First-principles data

According to r2SCAN+rVV10, ClGaO in Pmmn (at 600 K) has a cubic forces at classical thermal displacements percent of harmonic of 21, a four phonon percent of heat carrying phonons scattering of 18 and a tunnelling percent of conductivity of 7.
According to r²SCAN, As₂O₆Sr in P6₃/mcm (at 600 K) has a cubic forces at classical thermal displacements percent of harmonic of 16, a four phonon percent of heat carrying phonons scattering of 6 and a tunnelling percent of conductivity of 7.